Computed values

| formula | system | functional | remark | ETS − EIS, with the reactants adsorbed separately as the initial state [eV] |
|---|---|---|---|---|
| reaction Ru(PhEt)(chd)* + O* → Ru(PhEt)* + cyclo[CH(O)CH2CH2CHCHCH]* on Ru(0001) precovered with 7.5 O per nm² | 1.59 nm² cell, PhEt: ethylbenzene, chd: 1,3-cyclohexadiene | RPBE//rev-vdW-DF2 | only an estimate, as no saddle converged | 1.56 |
| reaction Ir(MeCp)(chd)* + O* → Ir(MeCp)* + cyclo[CH(O)CHCH2CH2CHCH]* on Ir(111) | chd: 1,3-cyclohexadiene | optB88-vdW//rev-vdW-DF2 | the same calculation in rev-vdW-DF2 missed its lab check; the path may rise further; only an estimate, as no saddle converged | 1.08 |